Crystal & Space group & System & Method & Remark & Result \\
\hline
BeGeAs₂(112̄0) slab & R3m, rhombohedral & 5.8 Å thick & PBE & doubtful & N(E) within ~0.2 eV of E_F 0.262 states/eV per atom \\
Pt₂Si₃(0001) slab & P6₃/mmc, hexagonal & 18.0 Å thick & PBEsol & - & N(E) within ~0.2 eV of E_F 0.305 states/eV per atom \\
CoFeAs₂(010) slab & Pmn2₁, orthorhombic & 15.6 Å thick & PBE & doubtful & N(E) within ~0.2 eV of E_F 0.772 states/eV per atom \\
CuNiHf₂(010) slab & Amm2, orthorhombic & 8.1 Å thick & optB88-vdW & - & N(E) within ~0.2 eV of E_F 0.970 states/eV per atom \\
SnTaS₃Se & Pm, monoclinic & freestanding sheet, 1 monolayer & PBE+D3(BJ) & - & N(E) within ~0.2 eV of E_F 0.386 states/eV per atom \\
TiHfN(100) slab & Pmn2₁, orthorhombic & 6.2 Å thick & LDA & - & N(E) within ~0.2 eV of E_F 0.949 states/eV per atom \\
Al₅Cu(001) slab & P2/m, monoclinic & 6.7 Å thick & LDA & - & N(E) within ~0.2 eV of E_F 0.525 states/eV per atom \\
TiTe2 & R3m & sheet, 1 layer & PBE+SOC & - & N(E) within ~0.2 eV of E_F 0.372 states/eV per atom \\
NiSi₂(111) slab & Fm3̄m, cubic & 15.6 Å thick & LDA & - & N(E) within ~0.2 eV of E_F 0.321 states/eV per atom \\
Pd2PtCo3O6 & C2/m & (100) surface, 19.0 Å film & LDA & - & N(E) within ~0.2 eV of E_F 0.356 states/eV per atom \\
Ti₂BC & - & slab model of the (100) surface, ca. 9 Å thick, in the ordered crystal's own setting, outermost Ti sites occupied by Mn & r2SCAN & - & N(E) within ~0.2 eV of E_F 0.576 states/eV per atom \\
Al₅Mo(101̄0) slab & P6₃22, hexagonal & 8.5 Å thick & r2SCAN+rVV10 & - & N(E) within ~0.2 eV of E_F 0.486 states/eV per atom \\
Nb2CrMnP2 & Pmn21 & (100) surface, 7.0 Å film & AM05 & - & N(E) within ~0.2 eV of E_F 0.911 states/eV per atom; spin polarization near E_F -19.46 %; max. atomic spin moment m_s 2.997 μB \\
WNb & Cmmm, orthorhombic & - & r2SCAN & - & N(E) within ~0.2 eV of E_F 0.571 states/eV per atom; mean Fermi speed 8.076 10⁵ m/s \\
Re & P63/mmc & (0001) surface, 11.2 Å film & PBEsol & - & N(E) within ~0.2 eV of E_F 0.594 states/eV per atom \\
Ta₂AsP & Imm2, orthorhombic & - & PBE & - & N(E) within ~0.2 eV of E_F 0.139 states/eV per atom \\
TiSnS4 & P2/m & sheet, 1 layer & rev-vdW-DF2 & - & N(E) within ~0.2 eV of E_F 0.168 states/eV per atom \\
Ni(110) slab & - & 7.3 Å thick & PBE & - & N(E) within ~0.2 eV of E_F 1.742 states/eV per atom; spin polarization near E_F -82.74 %; max. atomic spin moment m_s 0.800 μB \\
W₂NbS₆ & Cm, monoclinic & freestanding sheet, N = 2 layers & PBE+D3(BJ) & - & N(E) within ~0.2 eV of E_F 0.370 states/eV per atom \\
PtCu(110) slab & P4/mmm, tetragonal & 3.9 Å thick & PBE & - & N(E) within ~0.2 eV of E_F 1.100 states/eV per atom \\
Mg5In & P-62m & - & PBEsol & doubtful & N(E) within ~0.2 eV of E_F 0.429 states/eV per atom \\
PdCoGeSi(100) slab & P2₁, monoclinic & 4.7 Å thick & PBE & - & N(E) within ~0.2 eV of E_F 0.560 states/eV per atom \\
TiOBr & Pmmn, orthorhombic & freestanding sheet, N = 2 layers & PBE+D3(BJ) & - & N(E) within ~0.2 eV of E_F 0.522 states/eV per atom \\
Ti2Ni2GeSi & Pmn21 & (100) surface, 3.7 Å film & PBE & - & N(E) within ~0.2 eV of E_F 0.905 states/eV per atom \\